* Ca2PbSnTe4 (P4/mmm): r2SCAN+rVV10 shifted to the HSE06 gap n(E ⊥ c) at 589 nm 3.99, refractive index along the c axis at 589 nm 5.48